Within HSE06, a neutral missing Ir atom (9-fold site) in triclinic Sc5Ir3 [P-1] (32-atom supercell, Sc-rich conditions) (remark: doubtful: it includes the strain energy of another functional's geometry) is found to have a defect formation energy of 0.3 eV.

Within r2SCAN+D3(BJ)-ATM, a neutral Cu-on-Se antisite (next to 2 Cu and 2 Pd) in orthorhombic PdCu2Se4 [Imma] (28-atom cell, μi = μi(pure element)) is found to have a defect formation energy of 1.7 eV.

Within PET-MAD-S 1.6 (machine-learned potential), a neutral Sn-on-Pd antisite in PdCuSn4 [Fmmm] (24-atom cell, from the pure elements) is found to have a defect formation energy of 2.5 eV.

Within rVV10, a neutral missing Bi atom (site 1 of 2) in trigonal InBi4Se7 [P-3m1] (36-atom cell, μi = μi(pure element)) is found to have a defect formation energy of 0.9 eV.

A neutral As vacancy in InAuAs2 [C2/m] (36-atom cell, from the pure elements) was studied in HSE06 (remark: doubtful: it includes the strain energy of another functional's geometry), where its defect formation energy equals 1.9 eV.

Within PBEsol, a neutral Li interstitial in rhombohedral Li2AgBiCl6 [R3] (30-atom cell, μi = μi(pure element)) is found to have a defect formation energy of -0.8 eV.

A neutral missing Ga atom (next to 3 Ag and 9 Ga) in hexagonal AgGa3Al [P63mc] (40-atom cell, μi = μi(pure element)) was studied in r2SCAN+D4 (remark: doubtful), where its defect formation energy equals 0.3 eV.

A neutral missing Bi atom in tetragonal Cs2Lu2Bi2S [I4/mmm] (35-atom cell, μi = μi(pure element)) was studied in MACE-MPA-0 (machine-learned potential), where its defect formation energy equals 2.3 eV.

Within PBEsol, a neutral missing Bi atom in A15 Nb3Bi (32-atom supercell, Bi-rich conditions) is found to have a defect formation energy of 4.5 eV.

Within MACE-MPA-0 (machine-learned potential), a neutral missing Pd atom in tetragonal Ca4PdAg [P4/mmm] (24-atom cell, μi = μi(pure element)) is found to have a defect formation energy of 1.9 eV.

Within PET-OMat-S (machine-learned potential), a neutral missing Se atom in trigonal ZrPtSe2Te2 [P-3m1] (24-atom cell, μi = μi(pure element)) (remark: doubtful: it includes the strain energy of another functional's geometry) is found to have a defect formation energy of 3.3 eV.

Within PBEsol, a neutral missing Ca atom in triclinic CaAsP2 [P-1] (32-atom cell, μi = μi(pure element)) is found to have a defect formation energy of 3.6 eV.

Within PBEsol, a neutral missing In atom in orthorhombic Sr5Ag2In [Fmmm] (32-atom cell, μi = μi(pure element)) is found to have a defect formation energy of 1.5 eV.

Within HSE06, a neutral B vacancy in Mn2Rh6B [Fm-3m] (36-atom cell, from the pure elements) (remark: doubtful: it includes the strain energy of another functional's geometry) is found to have a defect formation energy of 1.7 eV.

A neutral H interstitial in triclinic Sn3Ge3Se2Te4 [P1] (24-atom cell, μi = μi(pure element)) was studied in r2SCAN (remark: doubtful: it includes the strain energy of another functional's geometry), where its defect formation energy equals 1.2 eV.

A neutral missing Hf atom in trigonal HfTa5C6 [P-3m1] (48-atom cell, μi = μi(pure element)) was studied in r2SCAN+SOC (remark: doubtful: it includes the strain energy of another functional's geometry), where its defect formation energy equals 5.9 eV.

A neutral missing Mg atom (site 1 of 2) in trigonal MgCO3 [P321] (45-atom cell, μi = μi(pure element)) was studied in MACE-MPA-0 (machine-learned potential), where its defect formation energy equals 7.2 eV.

Within HSE06, a neutral N vacancy (site 3 of 4) in AlB6N7 [C2] (56-atom cell, from the pure elements) is found to have a defect formation energy of 7.6 eV.

A neutral Sb vacancy (site 4 of 6) in In3Ga4AsSb6 [Cm] (42-atom cell, from the pure elements) was studied in r2SCAN (remark: doubtful: it includes the strain energy of another functional's geometry), where its defect formation energy equals 3.2 eV.

Within r2SCAN+D3(BJ), a neutral missing Ca atom (site 1 of 2) in monoclinic Ca2GeS4 [P21] (28-atom cell, μi = μi(pure element)) is found to have a defect formation energy of 6.5 eV.

Within PET-OMAD-S (machine-learned potential), a neutral P vacancy in Sc2PAs [R-3m] (28-atom cell, from the pure elements) is found to have a defect formation energy of 3.3 eV.

Within r2SCAN, a neutral S interstitial in Pb4SSe3 [Pmm2] (32-atom cell, from the pure elements) (remark: doubtful: it includes the strain energy of another functional's geometry) is found to have a defect formation energy of 1.5 eV.

A neutral In vacancy (site 3 of 6) in In6AlP6Sb [R3m] (42-atom cell, from the pure elements) was studied in PBEsol (remark: doubtful: it relaxed to a cell whose proportions differ from the given one's by over 8%), where its defect formation energy equals 0.9 eV.

Within r2SCAN+D3(BJ), a neutral missing In atom in monoclinic Ba2In2O5 [C2/c] (36-atom cell, μi = μi(pure element)) is found to have a defect formation energy of 7.3 eV.